Within r²SCAN+U, the (11-1) surface of MgCoP4O12 (C2/c) (ending in O over Mg, O, PO2, O, O, P2O (out of P2O2) and O and, on the other side, ending in O (out of P2O2) over P, O, O, O and 2 O) is found to have an average surface formation energy of 0.75 J/m², a position of filled surface states above the valence band edge of 0.60 eV, an unoccupied surface-state position below the conduction band edge of 0.28 eV and a tensile surface stress averaged over both faces and all in-plane directions of 0.7 N/m.

A (10-11) slab of Ta3GaC2 (tantalum gallium carbide) (P63/mmc) (outermost layer Ga (out of GaC), subsurface Ta, Ta, C (out of GaC), Ta, C, GaC and Ta and, on the other side, outermost layer Ta, subsurface C, Ga (out of GaC), Ta, Ta, Ta, C (out of GaC) and C) was studied in r2SCAN meta-GGA, where its average surface formation energy equals 2.39 J/m² and its tensile surface stress averaged over both faces and all in-plane directions equals 3.0 N/m.

The (001) surface of Ga2AlAsSe3 (Cm) (ending in half a plane of Ga over Se) was studied in r²SCAN+rVV10, where its average surface formation energy equals 0.63 J/m² and its tensile surface stress averaged over both faces and all in-plane directions equals -0.2 N/m.

Within r2SCAN meta-GGA, an intermetallic V7Sn(110) slab (I4/mmm) (outermost layer 4 V, subsurface V3Sn and, on the other side, outermost layer V3Sn, subsurface 4 V) is found to have an average surface formation energy of 2.18 J/m² and a tensile surface stress averaged over both faces and all in-plane directions of 1.3 N/m.

Within r²SCAN+rVV10, a (001) slab of MgCd4Te5 (magnesium cadmium telluride) (I-4m2) (outermost layer half a layer of Cd, subsurface Te, Cd, Te, Cd, Te and Cd and, on the other side, outermost layer half a layer of Cd, subsurface Te and Mg) is found to have an average surface formation energy of 0.45 J/m² and a tensile surface stress averaged over both faces and all in-plane directions of 0.0 N/m.

A (101) slab of Mg2ZnTe3 (magnesium zinc telluride) (Cc) (outermost layer Mg2ZnTe3, subsurface Mg2ZnTe3) was studied in r²SCAN+rVV10, where its average surface formation energy equals 0.45 J/m² and its tensile surface stress averaged over both faces and all in-plane directions equals 0.2 N/m.

The (01-12) surface of Y4RhIr2 (R-3m) (ending in Rh over 2 Y and, on the other side, ending in 2 Y over 2 Ir) was studied in r2SCAN meta-GGA, where its average surface formation energy equals 1.29 J/m² and its tensile surface stress averaged over both faces and all in-plane directions equals 2.7 N/m.

A (10-11) slab of TiTaGaC (titanium tantalum gallium carbide) (P63mc) (outermost layer Ta, subsurface C and, on the other side, outermost layer Ga, subsurface Ta and C) was studied in r2SCAN meta-GGA, where its average surface formation energy equals 2.40 J/m² and its tensile surface stress averaged over both faces and all in-plane directions equals 1.8 N/m.